DFT results

With HSE06, we obtain for an O vacancy near the interface of SiO2 on Si0.75Ge0.25(110) at the in-plane lattice constant of Si (depth 0.7 Å in a-SiO2 from interface 1, 2-fold Si-coordinated site, EF = EV(Si0.75Ge0.25), O2 molecule as reference) (remark: one site in one model; not checked against measurements) a formation energy, charge state 0 of 4.96 eV.
With DD-r²SCAN, we obtain for magnesium at the titanium position in anatase (TiO2) (total spin moment of 1 μB in the -1 charge state and 0 μB in the -2 charge state) (remark: one charge is never the lowest (negative U)) a mass-weighted structural difference ΔQ = (Σ mi ΔR_i²)^½ between charge states -1 and -2 of 2.61 amu^½ Å and a maximum atomic displacement between charge states -1 and -2 of 0.22 Å.
Calculations on the reaction Ta(Cp)* + H* → Ta* + CpH* on N-terminated ε-TaN(10-11) with r²SCAN+rVV10//rev-vdW-DF2 (remark: this method puts whole depositions too far uphill) yield a reaction energy with each species adsorbed separately of 2.02 eV.
With rev-vdW-DF2, we obtain for the band of the symmetric N-C stretch of CH3 bonded to N (one mode per cell) at the reacting site after the step Ge-H* + SiMe3(NMe2) → Ge-NMe2* + SiHMe3 on Ge(100)-(2×1), with one H on each dimer atom (1.3 nm² cell) (remark: the product may have lower forms) a harmonic normal-mode frequency of 927 cm-1.